DFT results

AuZn5 in P-62m, #189, -1.5% biaxial strain in the (0001) plane, other dimensions held / r2SCAN meta-GGA / lowest zone-centre optic mode frequency (negative when imaginary): 89.13 cm^-1
B2AsN in P-4m2, #115, at 8 GPa / DFT (PBEsol) / lowest zone-centre optic mode frequency (negative when imaginary): 304.3 cm^-1
GaNbO4 (gallium orthoniobate) in F-43m, #216 / HSE06 hybrid DFT / lowest zone-centre optic mode frequency (negative when imaginary): 37.37 cm^-1
cubic calcium titanium trioxide / r2SCAN meta-GGA / lowest zone-centre optic mode frequency (negative when imaginary): -130.0 cm^-1